DFT results

Within PBEsol, CsAlTe2 (C2/c) is found to have a hole conductivity effective mass (directional harmonic mean) of 0.774 m₀, an arithmetic mean of the Voigt and Reuss shear moduli of 5.92 GPa, a modulus of elasticity (Hill average) of 15.20 GPa, a ν_H of 0.284, a longitudinal wave velocity of the polycrystalline aggregate of 2.119 km s⁻¹ and a shear sound speed (polycrystalline) of 1.165 km s⁻¹.

Within PBEsol, copper indium telluride (CuInTe2) (Cm) is found to have an a of 7.524 Å, a lattice constant b of 4.356 Å, a lattice parameter c of 7.615 Å, a density of 6.114 g/cm^3, a mean nearest-neighbor separation of 2.618 Å and a mean In–neighbor distance (4 nearest neighbors) of 2.828 Å. Measurements on CuInTe2 (chalcopyrite, I-42d) find a density of 6.1 g/cm³.

Within r2SCAN, BaAl2Po4 (I422) is found to have a formation energy of -0.81 eV per atom.

Na2LiP (P6_3/mmc) was studied in PBEsol, where its stiffness matrix element C13 equals 12.21 GPa, its stiffness matrix element C33 equals 57.21 GPa, its stiffness matrix element C44 equals 19.75 GPa, its ν_H equals 0.200, its longitudinal wave velocity of the polycrystalline aggregate equals 5.885 km s⁻¹ and its shear sound speed (polycrystalline) equals 3.605 km s⁻¹.

Within r2SCAN, antiferroelectric sodium cyanide is found to have an ε_s of 5.9. When NaCN (Fm-3m) is measured, the static permittivity is 7.55 (293 K, at 0.1 MHz).

MoCu2 (Cmcm) (constrained to the TiCu2 lattice) was studied in r²SCAN+SOC, where its DOS within ~0.4 eV of E_F equals 0.788 states/eV per atom.

Within DD-RSH-CAM, ordered Mg0.25Cd0.25Zn0.5Se (I-42m) is found to have a computed band gap of 2.93 eV.

Within r²SCAN+rVV10, LiAgAl2Te4 (I-42m) (remark: doubtful) is found to have a hole conductivity effective mass (directional harmonic mean) of 0.428 m₀.